First-principles data

transition-state theory on optB88-vdW//r2SCAN+rVV10 (no better than guessing on published processes) run on Ru(0001) (bare) versus SiOCH, represented by methylated amorphous SiO2 with 2.8 Si–CH3 and 1.4 OH per nm², initial uptake of bis(cyclopentadienyl)ruthenium after the inhibitor butylphosphonic acid (100 Pa; a layer with a one-molecule gap in each cell wherever it stays, which leaves SiOCH with none), 10 Pa precursor partial pressure (remark: r2SCAN+rVV10 missed its lab check on sticking probabilities; first steps on ideal surfaces, not a film's selectivity; one patch of a glass that a learned potential made; the slab may have a lower form; this approach missed its lab check on selectivity; uptake on Ru(0001) is rough; uptake on SiOCH may be too low) finished: log10 of the uptake rate on Ru(0001) over that on SiOCH (150 °C) = 0.0, log10 of the uptake rate on Ru(0001) over that on SiOCH (250 °C) = -1.0